formula, symmetry, method, formation energy [eV per atom]
Se2Ti, I-42d, SevenNet-l3i5 (machine-learned potential), -0.86